With DFT (PBEsol), we obtain for Mn2Fe3Sb4 (space group P42/m) a formation energy from the elements of 0.0 eV/atom. With hybrid DFT (HSE06), we obtain for Mg$_2$TeS (space group P-4m2, tetragonal) a calculated energy band gap of 2.5 eV. Calculations on Hf4Nb4TlSi8Sb4Te4 (space group Cmmm) with r²SCAN+rVV10 yield a compression modulus of 69 GPa. With DFT (r2SCAN), we obtain for the (1 0 1) facet of SrBa$_2$Si$_4$ (space group P4$_2$/mnm, tetragonal) a specific surface energy of 0.6 J/m2. Calculations on CdAu$_7$Pt$_4$ (space group P3m1, trigonal) with DFT (r2SCAN) yield a compression modulus of 183 GPa. Calculations on Ti$_2$CBi (space group R-3m, rhombohedral) with r²SCAN+rVV10 (remark: the magnetic order is undecided) yield a magnetic moment per atom of 0.1 μ_B/atom. Calculations on the (21-31) facet of Co$_3$MgB$_2$ (space group P6/mmm, hexagonal) (without spin polarization) with DFT (r2SCAN) yield a work function Φ of 4.5 eV. With DFT (r2SCAN), we obtain for ZrAs (space group Fm-3m) a calculated density of 6.78 g/cm^3, an energy above the convex hull of competing phases of 65 meV per atom, an E$_{coh}$ of 5.55 eV/atom and a density of states at the Fermi level of 0.50 per eV per atom. With DFT (r2SCAN), we obtain for IrZrPr$_2$ (space group P4/nmm, tetragonal) a shear modulus of elasticity of 19 GPa and a Young modulus of 52 GPa. With DFT (r2SCAN), we obtain for BiRhTeO6 (space group P-31c) a calculated density of 7.52 g/cm^3, an energy above the convex hull of competing phases of -20 meV per atom and an E$_{coh}$ of 4.16 eV/atom. With DFT (r2SCAN), we obtain for InTlSe$_2$ (space group I-42d, tetragonal) an optical dielectric constant calculated with r2SCAN of 7.79. With DFT (r2SCAN), we obtain for NbRh4Zn5 (space group Cmmm) a compression modulus of 178 GPa. Calculations on Sr2ScTaO6 (space group P21/c) with DFT (r2SCAN) yield a V/N of 13 Å3/atom. With r²SCAN+U, we obtain for VCoO$_4$ (space group Cmcm, orthorhombic) a compression modulus of 122 GPa. With DFT (r2SCAN), we obtain for TiO(SO4) (space group C2/c) a compression modulus of 72 GPa. Calculations on SnO$_2$ (space group Pbcn, orthorhombic) with hybrid DFT (HSE06) yield a calculated direct gap E$_g$^dir of 3.11 eV. Measurements on SnO2 (rutile, P42/mnm) find a band gap of 3.7 eV.